Calculated properties

a mean-field microkinetic model on rev-vdW-DF2 (worse than guessing on published processes) run on thermal ALD of W on W(110) using WOCl₄ and CO, doses: 10 Pa for 2 s then 100 Pa for 10 s, with 5 s purges (remark: this model missed its lab check; no growth of W, with solid C favoured; that may be false, as this functional puts deposition too far uphill) finished: net W deposition per ALD cycle at 300 °C = 0.00 atoms/nm², net W deposition per ALD cycle at 400 °C = 0.00 atoms/nm²